Q: What does DFT (PBEsol) give for a neutral vacancy on the Pd sublattice (VPd) (next to 6 Cu and 6 Pd) in trigonal Pd7Cu2 (P-31m) (27-atom host supercell, Pd-rich regime)?
A: The formation energy is 1.52 eV.

Task: estimate the r2SCAN meta-GGA result for a neutral vacancy on the Si sublattice (VSi) in tetragonal ScNbSi (I4/mmm) (30-atom host supercell, chemical potentials taken from the elemental phases).
Answer: formation energy 3.09 eV

Task: estimate the DFT-LDA result for neutral antisite Cu on the Ir sublattice (CuIr) (next to 8 Al, 3 Cu and 3 Ir) in orthorhombic IrNi2CuAl4 (Pmm2) (32-atom host supercell, chemical potentials taken from the elemental phases) (remark: doubtful: it includes the strain energy of another functional's geometry).
Answer: formation energy 1.49 eV

Task: estimate the PET-OMAD-S (machine-learned potential) result for neutral antisite N on the C sublattice (NC) in trigonal Mg2Zr4CN (P-3m1) (32-atom host supercell, chemical potentials taken from the elemental phases).
Answer: formation energy -2.11 eV

Task: estimate the r2SCAN meta-GGA result for a neutral vacancy on the Al sublattice (VAl) in tetragonal CrFe2Al (P4/mmm) (32-atom host supercell, chemical potentials taken from the elemental phases) (remark: doubtful: the cells may be in different spin or electronic states, so their differences needn't come from the stated change).
Answer: formation energy 2.15 eV

Q: What does r2SCAN+D3(BJ) give for a neutral O vacancy (site 2 of 2) in NaIO3 (Pnma) (40-atom cell, from the pure elements)?
A: The formation energy is 2.02 eV.

Task: estimate the SG4 result for a neutral vacancy on the Cu sublattice (VCu) (next to 8 Cu) in trigonal RuNiCu9Al (P3m1) (36-atom host supercell, chemical potentials taken from the elemental phases) (remark: doubtful: it includes the strain energy of another functional's geometry).
Answer: formation energy 1.16 eV

Q: What does DFT (PBEsol) give for neutral antisite Ba on the Cu sublattice (BaCu) in rhombohedral Ba3Cu3Si2 (R-3m) (32-atom host supercell, chemical potentials taken from the elemental phases)?
A: The formation energy is 1.94 eV.

Q: What does r2SCAN meta-GGA give for neutral antisite Te on the Se sublattice (TeSe) in orthorhombic MgHg3Se2Te2 (Cmm2) (32-atom host supercell, chemical potentials taken from the elemental phases)?
A: The formation energy is 0.28 eV.

Q: What does HSE06 hybrid DFT give for a neutral vacancy on the O sublattice (VO) in tetragonal Ba3In2O4S2 (I4/mmm) (33-atom host supercell, chemical potentials taken from the elemental phases) (remark: doubtful: it includes the strain energy of another functional's geometry)?
A: The formation energy is 3.05 eV.

Q: What does PET-OMat-S (machine-learned potential) give for a neutral vacancy on the Fe sublattice (VFe) in orthorhombic FeNi5 (Amm2) (36-atom host supercell, Fe-rich regime)?
A: The formation energy is 1.69 eV.

Task: estimate the HSE06 hybrid DFT result for a neutral In-on-P antisite (site 1 of 3) in In5GaP6 (C2) (36-atom cell, from the pure elements) (remark: doubtful: it includes the strain energy of another functional's geometry).
Answer: formation energy 3.31 eV

Q: What does optB88-vdW give for a neutral vacancy on the Ir sublattice (VIr) (site 3 of 3) in tetragonal La2Ir4Sn3Ge (P-4m2) (30-atom host supercell, chemical potentials taken from the elemental phases) (remark: doubtful: it includes the strain energy of another functional's geometry)?
A: The formation energy is -0.11 eV.

Q: What does rev-vdW-DF2 give for a neutral S-on-W antisite (site 2 of 3) in NbW3S7Se (P3m1) (36-atom cell, from the pure elements)?
A: The formation energy is 5.32 eV.

Q: What does SevenNet-l3i5 (machine-learned potential) give for a neutral Li interstitial in BaLaAuTe3 (P21/m) (24-atom cell, from the pure elements)?
A: The formation energy is -1.27 eV.

Q: What does r2SCAN meta-GGA give for neutral antisite In on the Zn sublattice (InZn) in trigonal Ca3Au4Zn2In2 (P-3m1) (33-atom host supercell, chemical potentials taken from the elemental phases)?
A: The formation energy is -0.28 eV.

Q: What does SG4 give for a neutral vacancy on the Si sublattice (VSi) in tetragonal La2Zn4Al3Si (P-4m2) (40-atom host supercell, chemical potentials taken from the elemental phases) (remark: doubtful: it includes the strain energy of another functional's geometry)?
A: The formation energy is 1.48 eV.

Task: estimate the DFT (PBEsol) result for a neutral vacancy on the Ru sublattice (VRu) in cubic LaYRu4 (F-43m) (24-atom host supercell, chemical potentials taken from the elemental phases).
Answer: formation energy 1.29 eV

Task: estimate the N12 result for neutral He at an interstitial site (He_i) in tetragonal AcZn2PN4 (I-42m) (32-atom host supercell, chemical potentials taken from the elemental phases) (remark: doubtful: it includes the strain energy of another functional's geometry).
Answer: formation energy 1.93 eV

Task: estimate the rev-vdW-DF2 result for a neutral S interstitial (S_i) in tetragonal Ba3Nb2S7 (I4/mmm) (24-atom host supercell, chemical potentials taken from the elemental phases) (remark: doubtful: it includes the strain energy of another functional's geometry).
Answer: formation energy 0.64 eV

Task: estimate the DFT (PBEsol) result for neutral antisite Ir on the Si sublattice (IrSi) in orthorhombic TaIrSi (Pnma) (24-atom host supercell, chemical potentials taken from the elemental phases).
Answer: formation energy 2.39 eV

Q: What does HSE06 hybrid DFT give for a neutral Sn vacancy (site 2 of 3) in Sn3Ge13 (Cm) (32-atom cell, Sn-rich) (remark: doubtful: it includes the strain energy of another functional's geometry)?
A: The formation energy is 2.08 eV.

Q: What does DFT (PBEsol) give for neutral H at an interstitial site (H_i) in tetragonal Y4InSe3 (I4/mmm) (32-atom host supercell, chemical potentials taken from the elemental phases)?
A: The formation energy is 0.11 eV.

Q: What does r2SCAN+SOC give for a neutral vacancy on the Pt sublattice (VPt) in tetragonal Mg3Pt2Au (P4/mmm) (54-atom host supercell, chemical potentials taken from the elemental phases) (remark: doubtful: it includes the strain energy of another functional's geometry)?
A: The formation energy is 1.80 eV.